[transition-state theory with Eckart tunneling on ωB97M-V//ωB97X-D3(BJ)] gas-phase protolysis Ti(N(CH3)2)4 + (CH3)2NNH2 → Ti(CH3N(CH3)NH)(N(CH3)2)3 + HN(CH3)2 (remark: this method missed its lab check on rates): log10(k∞/k_coll) at 100 °C = -12.3, log10(k∞/k_coll) at 200 °C = -11.4, log10(k∞/k_coll) at 300 °C = -10.7, log10(k∞/k_coll) at 400 °C = -10.1
[PBEsol + non-self-consistent spin-orbit coupling on rescaled r2SCAN geometries] HfN (Fm-3m, #225), freestanding 1.8 nm thick membrane with (100) surface orientation, made, 8 atomic layers, 300 K, current along [011] (remark: not checked against measurements): ballistic conductance per unit width = 22.5 G₀/nm, ballistic electrical conductance divided by cross-section area = 0.974 ×10¹⁵ S/m², ballistic G/A as a fraction of the bulk value = 0.849, σ/σ_bulk in the constant relaxation time approximation with τ = τ_bulk = 0.754
[r2SCAN+rVV10] hydroxylated rutile-phase SnO2(110) bearing 4.7 terminal and 4.7 bridging OH groups per nm², reaction O-SnMe(NMe2)2* + H2O → O-SnMe(NMe2)(OH)* + HNMe2 (co-reactant's ligand exchange; following O-H* + SnMe(NMe2)3 → O-SnMe(NMe2)2* + HNMe2; the grafted Sn is bonded to one O and one OH of the surface), 1.29 nm² cell (remark: this method missed its lab check on barriers; a barrierless path may exist; a lower path may exist; no saddle was found; sensitive to the slab's thickness): activation barrier from the adsorbed state = 0.27 eV
[DFT (LDA)] wurtzite AlN with 8.33% In and 8.33% Gd on the cation sublattice, stress-free, one quasi-random Al40In4Gd4N48 cell, uniform polarization reversal through the layered hexagonal structure (remark: not checked against measurements): barrier height for polarization switching = 240.6 meV per formula unit, relative energy of the reversed state (initial state = 0, dopants not redistributed) = 4.6 meV per formula unit, spontaneous polarization Ps (half the switched charge along c) = 127.0 μC/cm2
[r2SCAN on HSE06 geometries] α-Al2O3 (R-3c, #167), vacancy-Hf pair (V_{Al}–Hf_{Al}), charge -1, spin 1/2, about C1 symmetry, nucleus: Al with 6 O at 1.84 to 1.99 Å, 1.99 Å from the atom with the most spin (remark: the isotropic part lacks core polarization): ²⁷Al isotropic hyperfine coupling constant = -11.9 MHz, ²⁷Al anisotropic hyperfine constant b (A∥ = a + 2b) = 0.71 MHz
[DFT-r2SCAN] Sc,Mo-codoped polar orthorhombic ZrO2 (Pca2₁) with 12.5% Sc and 6.25% Mo on the cation sites, stress-free, one quasi-random Zr26Sc4Mo2O64 cell, uniform polarization reversal with the polar and spacer layers swapping roles (remark: not checked against measurements; another path to the same state is lower): barrier height for polarization switching = 41.7 meV per formula unit
[HSE06 on r2SCAN geometries] amorphous oxide with a metal composition of In:Ga:Zn = 2:1:2, O atom (bonded to 3 In; 1.49 Å from the defect) at interstitial H (charge -1; as a hydroxyl; nearest metals In at 2.6 Å, In at 2.7 Å, Ga at 2.7 Å, In at 2.8 Å and In at 3.0 Å) (remark: such values missed their lab check; a learned potential made the glass; it may ionize in a larger cell; metals trap two of the electrons, and in HSE06 such forms are almost never as stable as charge +1; includes a lasting rearrangement of the glass; the sign means little, as η is near 1): ¹⁷O quadrupole coupling constant (C_Q) = -3.15 MHz
[DFT-r2SCAN] ZnSe (F-43m) with Na on 6.25% of the Zn sites (1.4×10²¹ cm⁻³), periodic array of neutral dopants, at the undoped r2SCAN lattice, no spin-orbit coupling (remark: the same calculation in HSE06 missed its lab check): calculated energy gap change of the dopant-free host with an equal number of holes in a homogeneous neutralizing background = 0.037 eV, absorption-edge blueshift for the pristine host with as many holes and a uniform compensating background = 0.463 eV, m*_opt (undoped host + jellium, same hole concentration) = 0.724 m_e, unscreened plasma energy Ep of the host crystal with the same hole density compensated by jellium instead of dopant ions = 1.62 eV
[r2SCAN+rVV10] bare GaSb(110) slab, etch step CH3F(g) → CH3 (on 1 Sb) + F (on 1 Ga) (CH3F breaking its C-F bond), 1.58 nm² cell (remark: not checked against measurements): ΔE_ads prior to reaction (< 0 when bound) = -0.40 eV, reaction energy ΔEr (product relative to isolated reactants) = -1.39 eV
[transition-state theory on PBEsol with r2SCAN+rVV10's prefactor] one adsorbed manganese atom at a step with a triangular microfacet (B type) on the (111) surface of silver (remark: the same calculation in r2SCAN+rVV10 missed its lab check on barriers; the prefactor is assumed, and may be tenfold off; only a scale, as the barrier is under 3 kT): rate constant k(100 °C) per path for descent of the step by the exchange mechanism = 8.8e+10 s⁻¹, rate constant k(250 °C) per path for descent of the step by the exchange mechanism = 2e+11 s⁻¹, rate constant k(400 °C) per path for descent of the step by the exchange mechanism = 3.3e+11 s⁻¹
[ωB97M-V/SMD//B3LYP-D4 with no outer waters] [Y(C3H3O4)(H2O)7]²⁺ dissolved in water, square antiprismatic, singlet, ligand bound by 1 carboxyl O, protonated at carboxyl O; ligand, in any protonation state: malonate: Y charge in Knizia's intrinsic atomic orbital scheme = 1.47 e, IAO charge on the malonate ligand = -0.56 e, IAO charge per coordinated H2O (avg.) = 0.16 e, intrinsic atomic orbital (IAO) charge of the most positive hydrogen = 0.435 e
[harmonic transition-state theory on RPBE//rev-vdW-DF2] CHOH* dissociating to COH* + H* on Al/Cu-terminated η2-CuAl(001) (b < c < a): log10(kf/s⁻¹) at 200 °C = -0.7, log10(kf/s⁻¹) at 300 °C = 1.8, log10(kf/s⁻¹) at 400 °C = 3.6, log10 of the reverse rate constant in s⁻¹ at 300 °C, per site at unit coverages = 9.9
[rev-vdW-DF2] otherwise H-terminated Si(110), band of the Si-H stretch of SiH bonded to Ge and two Si (one mode per cell) at the reacting site after the step AsH3(g) → AsH2* + H* (at two bonded surface atoms (bare Ge and bare Ge)), 1.3 nm² cell (remark: the product may have lower forms): wave number (harmonic) = 2071 cm-1
[HISS] near-interface V_Al, SiO2 on the polar faces of Al0.25Ga0.75N, 5.9 Å into the Al0.25Ga0.75N from interface 1, the metal face, (0001), of Al0.25Ga0.75N against SiO2, at a site bonded to 4 N (remark: one site in one model; the defect moves or rebonds away from this site; not converged with the cell's size; a broken-symmetry spin state; the same calculation in HSE06 missed its lab check): defect effective U parameter centered on charge state +1 = -0.21 eV
[DFT-r2SCAN] amorphous oxide with a metal composition of In:Ga:Zn = 10:1:1, O atom (bonded to 4 In; 3.79 Å from the defect) at an O vacancy (charge 0; the missing O was bonded to 3 In and 1 Ga; nearest metals Ga at 1.7 Å, In at 1.9 Å, In at 2.4 Å, In at 2.9 Å and In at 3.5 Å) (remark: not checked against measurements; a learned potential made the glass; with the core hole its sign may differ): initial-state ΔBE(O 1s) vs. the O mean in the defect-free film = 0.28 eV, initial-state oxygen 1s core-electron binding energy minus that of the same atom without the defect = -0.04 eV
[DFT-r2SCAN] amorphous Ga-Zn-O with Ga:Zn = 5:1, H atom (of a hydroxyl; nearest O at 0.971 and 2.24 Å; its O has Ga at 2.06 Å (which has 6 O), Zn at 2.07 Å (4 O), Ga at 2.25 Å (5 O)) at interstitial H (charge +1; as a hydroxyl; nearest metals Ga at 2.3 Å, Zn at 2.3 Å, Ga at 2.6 Å, Ga at 2.7 Å and Ga at 2.8 Å) (remark: such values missed their lab check, which had only other elements; a learned potential made the glass; includes a lasting rearrangement of the glass): ²H QCC (C_Q) = 0.285 MHz, quadrupolar asymmetry = 0.03
[DFT-r2SCAN] amorphous Ga-Zn oxide (Ga:Zn = 1:1), Zn atom (bonded to 6 O at 2.00 to 2.27 Å), defect-free, quenched sample 4 (remark: such values missed their lab check; a learned potential made the glass): C_Q (e²qQ/h) of ⁶⁷Zn = 15.8 MHz, quadrupolar asymmetry = 0.36
[DFT-r2SCAN] Ti (P6_3/mmc, #194), free-standing [10-10] NW (diameter 0.59 nm), 8 atoms per repeat (remark: not checked against measurements; partly reconstructed from the ideal cut; magnetic here, unlike the bulk, perhaps spuriously): E − E_bulk per atom at 0 K = 1.548 eV atom⁻¹, (E − E_bulk)/A at 0 K (A the nominal surface area) = 2.11 J m-2
[r2SCAN+rVV10] non-crystalline La2O3, reaction La-O + CH3OH → La-OCH3 + H-O of one molecule with one La-O bond, at one 2.48 Å bond picked as typical, with the attacked La bonded to 7 O, and the leaving O to 4 La at angles of 93°, 98° and 103° to the bond (remark: a learned potential made the glass): calculated Eg(Γ) before the molecule arrives = 3.71 eV
[DFT-HSE06] 3C-GaP, H-Mg pair (H_{i}–Mg_{Ga}), charge -1, spin 1/2, about Cs symmetry, nucleus: Ga with 4 P at 2.32 to 2.37 Å, 7.76 Å from the atom with the most spin (remark: this charge is never the stable one): atomic spin population (Voronoi partitioning) = 0.018 electrons, s contribution to the site's PAW-sphere spin magnetisation = 0.008 electrons, p contribution to the site's PAW-sphere spin magnetisation = 0.009 electrons
[DFT-r2SCAN] amorphous In-Ga oxide (In:Ga = 1:2), O atom (bonded to 3 In and 1 Ga; 2.88 Å from the defect) at an O vacancy (charge +2; the missing O was bonded to 2 Ga; nearest metals Ga at 2.2 Å, Ga at 2.7 Å, Ga at 2.9 Å, In at 3.4 Å and In at 3.5 Å) (remark: such values missed their lab check; a learned potential made the glass): ¹⁷O quadrupole coupling constant (C_Q) = 2.59 MHz, quadrupolar asymmetry = 0.71
[PBEsol on HSE06 geometries] monoclinic HfO2, Ba-for-Hf substitution (Ba_{Hf}), charge -1, spin 1/2, about C1 symmetry, nucleus: Hf with 7 O at 2.00 to 2.75 Å, 2.75 Å from the atom with the most spin (remark: this charge is never the stable one; the isotropic part lacks core polarization): A_iso(¹⁷⁷Hf) = -11.9 MHz, ¹⁷⁷Hf anisotropic hyperfine parameter b (A∥ = a + 2b) = 0.03 MHz
[PBEsol ΔSCF on r2SCAN+rVV10 geometries] non-crystalline SiO2 carrying 4.1 Si-CH3 terminations per nm² of surface, surface Si atom (bonded to 2 O and C, and to N of the adsorbate; 1.5 Å below the adsorbate-free surface's top heavy atom) beside adsorbed atomic N, coverage 0.69 per nm² (remark: its lab check passed, but had no case like this; one small patch, and a learned potential made the glass; at best metastable, as a reacted form is lower; a bond of the surface opens): EB(Si 2p3/2) (adsorbate-free surface E_vac = 0, calibrated to one experimental line) = 106.76 eV, silicon 2p3/2 core-electron binding energy shift (ΔCEBE) from the same level in the substrate = -1.07 eV
[B3LYP-D4/C-PCM] aqueous cleavage of the Sn-O bond of Sn(OH)3-OIn(OH)2(H2O) (a cluster model of an oxide of In, Ga, Zn or Sn, such as IGZO or ITO) by water, 3 further explicit waters, in pure water, hydrolysis (remark: this method missed its lab check; the metal has fewer neighbors than in many solids, so may react far more easily than its film; the metal may hold too few waters; ωB97M-V's barriers on metals are below measured ones; forms with a further bridge, which can be much lower, were left out): ΔG at 25 °C from the lower to the upper of the two points defining the ωB97M-V barrier = 49.8 kJ mol⁻¹